First-principles data

GaP, Vac_Ga-Vac_P, charge -1, spin 1/2, about Cs symmetry, nucleus: Ga with 4 P at 2.36 to 2.39 Å, 6.78 Å from the atom with the most spin | DD-PBE0 on HSE06 geometries (remark: this charge is never the stable one) | N↑ − N↓ in the atom's Voronoi cell 0.007 electrons
4H-SiC, Ti_Si-Vac_Si, 4H polytype, charge -3, spin 1/2, on the hexagonal site of Si and the quasi-cubic site of Si, about C1 symmetry, nucleus: C with 4 Si at 1.88 to 1.91 Å, 2.91 Å from the atom with the most spin | r2SCAN on HSE06 geometries | N↑ − N↓ in the atom's Voronoi cell 0.047 electrons
alpha-quartz SiO2, point defect Nb_Si, charge -1, spin 1, about C2 symmetry, nucleus: Nb with 4 O at 1.97 to 2.02 Å, part of the defect and with the most spin | DD-PBE0 on HSE06 geometries | N↑ − N↓ in the atom's Voronoi cell 1.582 electrons
zincblende SiGe, P_Si-Vac_Si, an ordered alloy, charge 0, spin 1/2, about C1 symmetry, nucleus: Si with 4 Ge at 2.40 to 2.49 Å, 5.81 Å from the atom with the most spin | hybrid DFT (HSE06) (remark: the ground state is unsure) | N↑ − N↓ in the atom's Voronoi cell 0.040 electrons | PAW-sphere s spin population of the atom 0.004 electrons | p-projected spin magnetization within the atom's PAW sphere 0.015 electrons
ZrHfO4 (space group Pc, monoclinic), point defect Vac_Zr, polar orthorhombic phase, Hf and Zr in alternate (001) planes, charge -1, spin 1/2, about C1 symmetry, nucleus: Hf with 7 O at 2.02 to 2.39 Å, 2.39 Å from the atom with the most spin | hybrid DFT (HSE06) (remark: the state is in doubt) | N↑ − N↓ in the atom's Voronoi cell 0.000 electrons | d-orbital spin population in the atom's PAW sphere -0.001 electrons
rutile SnO2 (space group P42/mnm), N on O's site, charge +1, spin 1, about Cs symmetry, nucleus: Sn with 6 O at 2.06 to 2.08 Å, 3.6 Å from the atom with the most spin | r2SCAN on HSE06 geometries (remark: this charge is never the stable one) | N↑ − N↓ in the atom's Voronoi cell -0.002 electrons
monoclinic HfO2 (space group P21/c), Si on Hf's site next to a vacancy of Hf, charge -3, spin 1/2, about C1 symmetry, nucleus: Hf with 7 O at 2.02 to 2.26 Å, 3.65 Å from the atom with the most spin | DD-PBE0 on HSE06 geometries | N↑ − N↓ in the atom's Voronoi cell 0.000 electrons
Si, B_Si-C_i, charge 0, spin 1/2, about C2v symmetry, nucleus: Si with 4 Si at 2.35 to 2.36 Å, 5.41 Å from the atom with the most spin, mean of 4 alike | hybrid DFT (HSE06) | N↑ − N↓ in the atom's Voronoi cell 0.009 electrons | PAW-sphere s spin population of the atom 0.001 electrons | p-projected spin magnetization within the atom's PAW sphere 0.003 electrons
HfSiO4 (space group I41/amd), Al on Si's site, charge 0, spin 1/2, about Cs symmetry, nucleus: Hf with 8 O at 2.05 to 2.29 Å, 2.2 Å from the atom with the most spin | DD-PBE0 on HSE06 geometries (remark: a lower, rearranged state exists) | N↑ − N↓ in the atom's Voronoi cell -0.009 electrons
sinoite (Si2N2O), point defect Fe_Si, charge -1, spin 5/2, about C1 symmetry, nucleus: Si with 1 O at 1.63 Å and 3 N at 1.67 to 1.74 Å, 2.98 Å from the atom with the most spin, mean of 2 alike | hybrid DFT (HSE06) | N↑ − N↓ in the atom's Voronoi cell 0.014 electrons | PAW-sphere s spin population of the atom 0.002 electrons | p-projected spin magnetization within the atom's PAW sphere 0.004 electrons | d-orbital spin population in the atom's PAW sphere 0.005 electrons
C (space group Fd-3m, cubic), point defect F_C, charge +2, spin 1/2, about C3v symmetry, nucleus: C with 1 F at 1.46 Å and 3 C at 1.51 Å, 2.93 Å from the atom with the most spin | r2SCAN on HSE06 geometries | N↑ − N↓ in the atom's Voronoi cell 0.045 electrons
alpha-Al2O3 (space group R-3c), In on Al's site, charge +1, spin 1/2, about C1 symmetry, nucleus: Al with 6 O at 1.82 to 1.96 Å, 1.95 Å from the atom with the most spin | PBEsol on HSE06 geometries | N↑ − N↓ in the atom's Voronoi cell -0.002 electrons
GaAs, point defect P_Ga, charge +1, spin 1/2, about C3v symmetry, nucleus: Ga with 4 As at 2.44 to 2.49 Å, 2.49 Å from the atom with the most spin, mean of 3 alike | r2SCAN on HSE06 geometries | N↑ − N↓ in the atom's Voronoi cell 0.003 electrons
β-Si3N4 (space group P63/m, hexagonal), B_Si-O_N, charge -1, spin 1/2, on the N site with 3 Si at a mean 1.74 Å, about C1 symmetry, nucleus: Si with 4 N at 1.71 to 1.80 Å and 1 B at 2.27 Å, 2.27 Å from the atom with the most spin | DD-PBE0 on HSE06 geometries (remark: this charge is never the stable one) | N↑ − N↓ in the atom's Voronoi cell 0.112 electrons
rutile TiO2 (space group P42/mnm, tetragonal), point defect Vac_O, charge +1, spin 1/2, about Cs symmetry, nucleus: Ti with 6 O at 1.91 to 1.99 Å, 3.51 Å from the atom with the most spin | PBEsol on HSE06 geometries (remark: the defect's images may have set the spin's place; its structure isn't quite that of the measured centre) | N↑ − N↓ in the atom's Voronoi cell 0.031 electrons
GaN, P_N-H_i, charge 0, spin 1/2, about Cs symmetry, nucleus: P with 1 H at 1.69 Å and 4 Ga at 2.22 to 2.27 Å, part of the defect, 1.69 Å from the atom with the most spin | hybrid DFT (HSE06) (remark: this charge is never the stable one) | N↑ − N↓ in the atom's Voronoi cell 0.156 electrons | PAW-sphere s spin population of the atom 0.014 electrons | p-projected spin magnetization within the atom's PAW sphere 0.038 electrons | d-orbital spin population in the atom's PAW sphere 0.043 electrons